## amorphous In-Zn oxide (In:Zn = 1:3), Zn atom (bonded to 5 O; 3.75 Å from the defect) at interstitial H (charge -1; as H on metal; nearest metals Zn at 1.6 Å, Zn at 1.7 Å, Zn at 2.0 Å, Zn at 2.6 Å and Zn at 3.4 Å)
r2SCAN meta-GGA results
remark: not checked against measurements; a learned potential made the glass; usually not the lowest form at this charge; without the cell's charged background, about 0.2 eV higher per unit of positive charge; with the core hole its sign may differ
Zn 1s binding energy shift without final-state effects, relative to the Zn average in the defect-free film: -0.39 eV
Zn 1s BE shift (initial state only, same atom, defective minus pristine): 0.00 eV